DFT results

Calculations on a Ga dangling bond (backed by three N) with added O near the interface of SiO2 on the polar faces of GaN (0.6 Å into the GaN from interface 1, the Ga face, (0001), of GaN against SiO2) with HSE (remark: one site in one model; a metastable level; a lower structure may be missing; the passivant also bonds to other atoms; a nearby site is lower; a lower state of another sort isn't counted; this method missed its lab check) yield an energy of the +1/0 transition level relative to the valence-band edge of GaN of 0.97 eV.
With HSE, we obtain for oxygen vacancy near the interface of (0001)-oriented GaN with Al2O3 (3.8 Å into the amorphous Al2O3 from interface 2, the N face, (000-1), of GaN against Al2O3, at a site bonded to 4 Al) (remark: one site in one model; a metastable level; the glass itself may hold the carrier; this method missed its lab check) an energy of the +1/0 transition level relative to the valence-band edge of GaN of 3.16 eV, a depth of the (+1/0) level below the GaN conduction band minimum of 0.05 eV, an E_t − E_v (+1/0), a-Al2O3 of 4.20 eV and a CTL (+1/0) depth below the a-Al2O3 CBM of 1.24 eV.
With HSE, we obtain for a near-interface Si dangling bond with three N back-bonds at Si3N4 on both polar faces of GaN (1.0 Å into the amorphous Si3N4 from interface 2, the N face, (000-1), of GaN against Si3N4) (remark: one site in one model; this method missed its lab check) an energy of the +1/0 transition level relative to the valence-band edge of GaN of 3.06 eV, a depth of the (+1/0) level below the GaN conduction band minimum of 0.15 eV, an E_t − E_v (+1/0), a-Si3N4 of 2.75 eV and a CTL (+1/0) depth below the a-Si3N4 CBM of 1.70 eV.